Q: What does r²SCAN on HSE06 geometries give for a missing O atom next to a Mg atom occupying a Ti lattice site (v_O–Mg_Ti) in rutile TiO2 (charge -1, spin 1/2, about C1 symmetry, nucleus: Ti with 6 O at 1.97 to 2.05 Å, with the most spin) (remark: hardly checked against measurements for such a metal; much of the isotropic part may be the PAW potential's error; the orbital term is left out, and may be large; in a test radical the isotropic part was over 25% off the all-electron value)?
A: The A_iso(⁴⁷Ti) is 8.23 MHz.